DFT results

According to r2SCAN+rVV10, the Mössbauer hyperfine parameters of 197Au in hexagonal La$_3$Au$_2$Sb$_3$ (P6$_3$/mmc, no. 194) has a ΔE$_Q$(Au) of -0.46 mm/s, an electric field gradient (EFG) V$_{zz}$ at gold nuclei of -4.34 ×10²¹ V/m² and an EFG asymmetry (Au) of 0.00.
According to r2SCAN + spin-orbit coupling, conduction electrons in benitoite-type BaSi$_4$O$_9$ has a (S²σ/τ)_max at T = 900 K of 19 ×10¹⁰ W/(m K² s).
According to r²SCAN, tetragonal Ag$_4$AuZn$_4$ (I4/mmm, no. 139) has an electric field gradient (EFG) V$_{zz}$ at gold nuclei of -7.66 ×10²¹ V/m², an EFG asymmetry (Au) of 0.00, an absolute value of the nuclear quadrupole coupling constant of gold of 101 MHz and a maximum gold nuclear quadrupole resonance (NQR) frequency of 50.6 MHz.
According to r²SCAN, the Mössbauer hyperfine parameters of 193Ir in orthorhombic Y$_2$FeRh$_2$Ir$_2$B$_4$ (Fmmm, no. 69) has a ΔE$_Q$(Ir) of -1.83 mm/s, an electric field gradient (EFG) V$_{zz}$ at iridium nuclei of -11.7 ×10²¹ V/m² and an EFG asymmetry (Ir) of 0.30.
According to r2SCAN with HSE06 band edges, antisite W on the Lu sublattice ($\mathrm{W_{Lu}}$) in rhombohedral Lu$_6$WO$_{12}$ (R$\bar{3}$, no. 148) (remark: further charges may be stable) has an unpaired electron count at charge +1 of 2.
At the r2SCAN + spin-orbit coupling level, CaMnCoP2 (I-4m2) shows an orbital moment μ$_L$ of Ca for spins parallel to the c axis of -0.002 μB, an orbital moment μ$_L$ of Mn for spins parallel to the c axis of 0.008 μB, an orbital moment μ$_L$ of Co for spins parallel to the c axis of 0.059 μB, an orbital moment of Ca for a-axis magnetisation of -0.001 μB, an orbital moment of Mn for a-axis magnetisation of 0.020 μB and an orbital moment of Co for a-axis magnetisation of 0.049 μB.
According to r2SCAN with HSE06 band edges, antisite Ge on the Al sublattice ($\mathrm{Ge_{Al}}$) in monoclinic SrAl$_2$GeO$_6$ (C2/c, no. 15) (in the growth regime where the defect forms most readily) (remark: further charges may be stable) has an E$_{form}$ at the VBM (q = +1) of -3.14 eV.
According to r2SCAN + spin-orbit coupling, CoCu2Al3 (P4/mmm) has an orbital moment μ$_L$ of Co for spins parallel to the c axis of 0.025 μB and an orbital moment of Co for a-axis magnetisation of 0.025 μB.
According to r²SCAN, tetragonal Al₂Pt₂Ni₂MnTi (#115) has an electric field gradient (EFG) V$_{zz}$ at platinum nuclei of 4.81 ×10²¹ V/m² and an EFG asymmetry (Pt) of 0.49.
According to r²SCAN, cubic Ca$_8$PN$_4$ (F$\bar{4}$3m, no. 216) has a Ca–N nearest-neighbor distance of 2.44 Å and a Ca–P nearest-neighbor distance of 2.65 Å.
At the r²SCAN level, 1L-MoTe$_2$ covered by amorphous Al$_{0.9}$Hf$_{0.1}$O$_{1.55}$ (remark: a learned potential made the glass; this method failed its lab check) shows a gate dielectric density of 3.883 g cm⁻³ and a relative permittivity of the insulating film at optical frequencies of 2.891.
According to r²SCAN, the 193Ir Mössbauer spectrum of Lu3Ir2Ge3 (Cmcm) has a ΔE$_Q$(Ir) of 4.07 mm/s, an electric field gradient (EFG) V$_{zz}$ at iridium nuclei of 26.4 ×10²¹ V/m² and an EFG asymmetry (Ir) of 0.05.
At the r²SCAN level, tetragonal Ir₂DySi₂ (I4/mmm, No. 139) shows a lowest bulk plasmon energy of 17.37 eV and a hyperbolic spectral bandwidth Δ(ħω) of 0.00 eV.
According to r2SCAN+rVV10, Sr6AsP2 (Pnnm) has a calculated E$_g$ of 0.11 eV.
At the r²SCAN level, tetragonal YPt$_2$Ge$_2$ (P4/nmm, no. 129) shows a lowest bulk plasmon energy of 16.73 eV.
At the r2SCAN + spin-orbit coupling level, electrons in Bi3SeS3 (P21/m) (remark: The undoped crystal's own electrons and holes change the coefficient by 10 μV/K or more up to 10²¹ per cm³ at 300 K, up to 10²¹ at 600 K and up to 10²¹ at 900 K, and the second set's often at heavier doping and lower temperature too. Those values, of which some even have their sign reversed, hang on the overlap, and on giving electrons and holes the same relaxation time. r2SCAN can close a real gap. HSE06 gives these bands no gap) shows a S at carrier concentration 1e+19 cm⁻³ and T = 600 K of -6 μV/K.
At the r2SCAN + spin-orbit coupling level, CsFe(SeO4)2 (P-3m1) shows a magnetocrystalline anisotropy energy per unit volume of 0.029 MJ/m³ and a magnetic anisotropy ΔE of 0.039 meV per magnetic atom.
At the r²SCAN level, tetragonal Ca$_2$TeF$_2$ (I4/mmm, no. 139) shows a hole Fröhlich coupling constant of 3.42 and a stabilisation energy of the hole polaron of 131 meV.
At the r2SCAN+rVV10 with HSE06 band edges level, Pnma Bi2S3(100) on Fm-3m PoO2(110) (remark: this method missed its lab check) shows a conduction band offset E$_c$(Bi$_2$S$_3$) − E$_c$(PoO$_2$) of 0.28 eV.
According to r²SCAN, monoclinic Fe$_2$Ni$_3$Pt (C2/m, no. 12) has an electric field gradient (EFG) V$_{zz}$ at platinum nuclei of 4.94 ×10²¹ V/m² and an EFG asymmetry (Pt) of 0.54.
According to r²SCAN, tetragonal Sc$_3$MgPt$_4$ (P4/mmm, no. 123) has an electric field gradient (EFG) V$_{zz}$ at platinum nuclei of 3.97 ×10²¹ V/m² and an EFG asymmetry (Pt) of 0.70.
At the r²SCAN level, Ag5OF4 (I4/m) shows a Curie temperature of 66 K, a magnon stiffness of 75 meV Å² and an exchange constant A of 0.21 pJ/m.
At the r2SCAN + spin-orbit coupling level, HfZrFe (C2/m) shows an orbital moment μ$_L$ of Hf for spins parallel to [0.23 0 1] of -0.024 μB, an orbital moment μ$_L$ of Zr for spins parallel to [0.23 0 1] of -0.005 μB, an orbital moment μ$_L$ of Fe for spins parallel to [0.23 0 1] of 0.032 μB, a Hf orbital moment for magnetization along the b axis of -0.009 μB and a Zr orbital moment for magnetization along the b axis of -0.005 μB.
According to r2SCAN + spin-orbit coupling, rhombohedral FePt$_2$Al$_4$ (R$\bar{3}$m, no. 166) has an orbital moment of Fe for a-axis magnetisation of 0.080 μB, an orbital moment of Pt for a-axis magnetisation of 0.005 μB, an orbital moment μ$_L$ of Fe for spins parallel to [0.50 1 0.23] of 0.073 μB and an orbital moment μ$_L$ of Pt for spins parallel to [0.50 1 0.23] of 0.004 μB.
According to r2SCAN + spin-orbit coupling, orthorhombic Au$_2$MnGe (Pmma, no. 51) has a magnetocrystalline anisotropy energy per unit volume of 0.38 MJ/m³ and a magnetic anisotropy ΔE of 0.17 meV per magnetic atom.
According to r²SCAN, trigonal MgIrTlH$_6$ (P312, no. 149) has an absolute value of the nuclear quadrupole coupling constant of iridium of 110 MHz and a maximum iridium nuclear quadrupole resonance (NQR) frequency of 54.8 MHz.
According to r²SCAN, tetragonal Ta$_4$MnCo (I422, no. 97) has a Curie temperature of 286 K.
According to r²SCAN, orthorhombic Y$_7$Au$_2$S$_2$ (Imm2, no. 44) has an electric field gradient (EFG) V$_{zz}$ at gold nuclei of -20.2 ×10²¹ V/m², an EFG asymmetry (Au) of 0.84, an absolute value of the nuclear quadrupole coupling constant of gold of 267 MHz and a maximum gold nuclear quadrupole resonance (NQR) frequency of 148 MHz.
At the r²SCAN level, the Mössbauer hyperfine parameters of 193Ir in monoclinic IrSiTe (P2$_1$/c, no. 14) shows a ΔE$_Q$(Ir) of 2.02 mm/s, an electric field gradient (EFG) V$_{zz}$ at iridium nuclei of 13.0 ×10²¹ V/m² and an EFG asymmetry (Ir) of 0.16.
According to r²SCAN, the Mössbauer hyperfine parameters of 197Au in orthorhombic Ba$_3$AuIn (Fmmm, no. 69) has a ΔE$_Q$(Au) of 0.50 mm/s, an electric field gradient (EFG) V$_{zz}$ at gold nuclei of 4.07 ×10²¹ V/m² and an EFG asymmetry (Au) of 1.
According to r²SCAN, orthorhombic Sc$_4$MnAl$_3$ (Pmmm, no. 47) has a Néel temperature of 469 K.
According to r2SCAN + spin-orbit coupling, tetragonal Mn$_2$MoAl (P4/mmm, no. 123) has an orbital moment μ$_L$ of Mn for spins parallel to the c axis of 0.013 μB, an orbital moment μ$_L$ of Mo for spins parallel to the c axis of 0.013 μB, an orbital moment μ$_L$ of Al for spins parallel to the c axis of -0.003 μB, an orbital moment of Mn for a-axis magnetisation of 0.012 μB, an orbital moment of Mo for a-axis magnetisation of 0.011 μB and an orbital moment of Al for a-axis magnetisation of -0.001 μB.